Task: estimate the r²SCAN with HSE06 band edges result for the La_{Sr} defect in Ba₂SrWO₆ (space group C2/m) (remark: further charges may be stable).
Answer: full width at half maximum of the emission band at 300 K for hole capture at charge 0 0.64 eV

Task: estimate the r²SCAN+rVV10 with HSE06 band edges result for the Fe_{Zn} defect in HgZn₃Se₄ (space group Pmn2₁) (2a (0, 0.83, 0.49)) (remark: further charges may be stable).
Answer: PL FWHM (300 K, electron capture, initial charge +1) 0.24 eV

Task: estimate the r²SCAN with HSE06 band edges result for the V_{P} defect in BeGeP₂ (space group I-42d).
Answer: PL FWHM (300 K, electron capture, initial charge +1) 0.27 eV

Q: What does DD-RSH-CAM give for the P_{Al} defect in B3 aluminum monophosphide?
A: The full width at half maximum of the emission band at 300 K for hole capture at charge +1 is 0.34 eV.